DFT results

orthorhombic Fe1 Nb1 Pt1 Rh1 [Pmmm, no. 47] by r2SCAN → field gradient Vzz (Nb) -0.51 ×10²¹ V/m²
Rb3PaPu2Se6 [C2/m] by r2SCAN+rVV10 → mean Bader basin volume (Rb) 28.6 Å³, mean Bader basin volume (Pa) 22.1 Å³, mean Bader basin volume (Pu) 22.9 Å³, mean Bader basin volume (Se) 38.1 Å³
SmVO3 [P21/c] by r2SCAN+U (remark: 4f levels left out) → energy above hull 0.0 meV/atom, density 7.11 g/cm³, net moment without 4f moments 0.00 μB per formula unit [measured: SmVO3 (perovskite, Pnma): density 7.03 g/cm³ (from unit-cell volume)]
monoclinic Br4 Eu1 Sr1 [P2/m, no. 10] by r2SCAN+U → Curie Weiss temperature 0.45 K